Calculated properties

ErMn₄Fe₂Sn₆ (Cmm2)
functional: r2SCAN meta-GGA
D_calc: 8.32 g/cm³
energy above the convex hull of competing phases: 17 meV atom⁻¹
electronic density of states at the Fermi level N(EF): 0.48 per eV per atom

LiBeN (P4/nmm)
functional: r²SCAN+rVV10
D_calc: 2.33 g/cm³
energy above the convex hull of competing phases: 30 meV atom⁻¹
cohesive energy of the solid: 4.43 eV/atom

Ca₂Mg₆SnN₆ (R3̄)
functional: r2SCAN meta-GGA
D_calc: 3.53 g/cm³
cohesive energy of the solid: 3.80 eV/atom

ZrNbC₂ (P6₃/mmc)
functional: r2SCAN meta-GGA
D_calc: 7.16 g/cm³
cohesive energy of the solid: 7.61 eV/atom
electronic density of states at the Fermi level N(EF): 0.608 per eV per atom

FePdS (P2₁/m)
functional: r2SCAN meta-GGA
D_calc: 7.52 g/cm³
energy above the convex hull of competing phases: 218 meV atom⁻¹
cohesive energy of the solid: 4.09 eV/atom
electronic density of states at the Fermi level N(EF): 0.32 per eV per atom

Dy₂O₃ (dysprosium sesquioxide) (Ia3̄)
functional: r2SCAN meta-GGA
D_calc: 8.33 g/cm³
energy above the convex hull of competing phases: -613 meV atom⁻¹
observed: density = 8.16 g/cm³

BiZn₄Sb₇O₁₆ (P1)
functional: r²SCAN+rVV10
D_calc: 5.84 g/cm³
energy above the convex hull of competing phases: 80 meV atom⁻¹
cohesive energy of the solid: 4.10 eV/atom

Zr₅N₆ (C2/m)
functional: r2SCAN meta-GGA
D_calc: 6.33 g/cm³
energy above the convex hull of competing phases: 28 meV atom⁻¹
cohesive energy of the solid: 7.03 eV/atom
electronic density of states at the Fermi level N(EF): 0.25 per eV per atom

Mn₃Al₄Ge₂ (Immm)
functional: r2SCAN meta-GGA
D_calc: 5.45 g/cm³
cohesive energy of the solid: 3.66 eV/atom
electronic density of states at the Fermi level N(EF): 0.356 per eV per atom

Ti2V7Ag3Cd4 (P4/mmm)
functional: DFT (PBEsol)
D_calc: 8.08 g/cm³
energy above the convex hull of competing phases: 15 meV atom⁻¹
electronic density of states at the Fermi level N(EF): 1.09 per eV per atom

Ti₆Ta₂O (I4/mmm)
functional: r2SCAN meta-GGA
D_calc: 7.73 g/cm³
energy above the convex hull of competing phases: 80 meV atom⁻¹
cohesive energy of the solid: 5.82 eV/atom
electronic density of states at the Fermi level N(EF): 1.10 per eV per atom

La₄Ni₂O₉ (P2/c)
functional: r²SCAN+U
D_calc: 7.07 g/cm³
energy above the convex hull of competing phases: 87 meV atom⁻¹

Ti₂NbB₆ (P6/mmm)
functional: r2SCAN meta-GGA
D_calc: 5.35 g/cm³
energy above the convex hull of competing phases: 6 meV atom⁻¹
electronic density of states at the Fermi level N(EF): 0.23 per eV per atom

Ni₉O₁₄ (C2/m)
functional: r²SCAN+U
D_calc: 5.34 g/cm³
energy above the convex hull of competing phases: 88 meV atom⁻¹

BeZn3Al4Sb4Te4 (R3m)
functional: r²SCAN+rVV10
D_calc: 4.86 g/cm³
energy above the convex hull of competing phases: 25 meV atom⁻¹
cohesive energy of the solid: 3.17 eV/atom

Ba₄Bi₂N (I4/mmm)
functional: r²SCAN+rVV10
D_calc: 6.24 g/cm³
energy above the convex hull of competing phases: 86 meV atom⁻¹
cohesive energy of the solid: 3.71 eV/atom
electronic density of states at the Fermi level N(EF): 0.45 per eV per atom